Compound & Space group & System & Functional & Remark & Result \\
\hline
PbSnSe2(11-20) slab & R-3m, no. 166 & 8.5 Å film & DFT (r2SCAN) & - & mean distance to the nearest neighbour 2.795 Å; distance between the film's outermost nuclei 6.629 Å; shortest distance between two atoms 2.742 Å \\
Fe5Co2Pt2Ni(110) slab & P4mm, no. 99 & 5.7 Å film & DFT (r2SCAN) & doubtful & density of states within about 0.2 eV of the Fermi level 0.551 states/eV per atom; spin polarisation near the Fermi level -57.25 % \\